DFT results

When the (110) surface of W (space group Im-3m) (6.8 Å film) is calculated with WC, the density of states within about 0.2 eV of the Fermi energy is 0.917 states/eV per atom.

When a sheet of HfSeTe (space group P3m1) (1 layer) is calculated with SevenNet-0 (machine-learned potential) (remark: doubtful: it includes the strain energy of another functional's geometry), the E_f is -1.09 eV per atom.

When tetragonal intermetallic MnCoFe₅Ni (space group P4/mmm) is calculated with DFT-PBEsol, the atomic volume is 10.9 Å³ per atom.

We ran PBE+D3(BJ) on the (110) surface of 3C-SiC (space group F-43m) (4.6 Å film, hydrogen-capped) and found that its theoretical Eg^dir is 2.859 eV. As measured, bulk SiC (3C, F-43m) has a smallest direct gap of 6.0 eV (298 K).

We ran rev-vdW-DF2 on Cl at the S position (Cl_{S}) (site 5 of 5) in trigonal Sn₄GeS₅Se₅ (space group P3m1) (x_Cl = 20%) and found that its theoretical E_LUMO − E_HOMO is 0.000 eV.

We ran PET-MAD-S 1.6+D3(BJ) (machine-learned potential) on orthorhombic Ti₂N₂ClBr (space group Pmm2) and found that its atomic volume is 17.4 Å³ per atom.

When the (10-10) surface of rhombohedral intermetallic CuZn (space group R-3m) (5.3 Å thick film) is calculated with DFT-PBEsol, the E_surf is 1.39 J/m².

We ran r²SCAN+rVV10 on Sn at the Sb position (Sn_{Sb}) in rhombohedral Na₃SbSeS₃ (space group R3m) (substituted fraction x = 1/4) (remark: doubtful: it includes the strain energy of another functional's geometry) and found that its substitution energy is 0.40 eV.

We ran DFT-PBE on the (110) surface of face-centered cubic Au (22.9 Å thick film) and found that its density of states within about 0.2 eV of the Fermi energy is 0.305 states/eV per atom.

We ran DFT-PBE on the (100) surface of orthorhombic intermetallic CoAgIr (space group Imm2) (5.4 Å thick film) and found that its total magnetic moment per atom is 1.02 μB/atom.

When CsNaF3 (space group Pm-3m) is calculated with PET-MAD-S 1.6 (machine-learned potential), the compression modulus is 28 GPa.

We ran DFT-PBEsol on La2TaAsO8 (space group Cm) and found that its E_f is -2.81 eV per atom.

We ran DFT-PBE on a neutral Si-site vacancy (V_{Si}) (site 7 of 7) in monoclinic Ge₂Si₇C₃ (space group Cm) (36 atoms per supercell, pure elements as reference) and found that its ΔEf is 2.99 eV.

We ran DFT-PBEsol on Cd at the In position (Cd_{In}) in tetragonal InAs (indium arsenide) (space group I-4m2) (25% Cd-doped, under -1.5% (001) epitaxial strain) and found that its unit-cell parameter a is 4.243 Å, its c-axis lattice parameter is 6.174 Å, its average distance from the dopant site to its 4 nearest neighbors is 2.613 Å and its change in cell volume per atom is -0.192 %.

When rhombohedral Ba₃Al₃SiGe₂ (space group R32) is calculated with rev-vdW-DF2, the density of states within about 0.4 eV of the Fermi energy is 0.482 states/eV per atom.

We ran r²SCAN+rVV10 on hexagonal WMoTe₄ (tungsten molybdenum telluride) (space group P-6m2) and found that its unit-cell parameter a is 3.546 Å and its c-axis lattice parameter is 14.22 Å.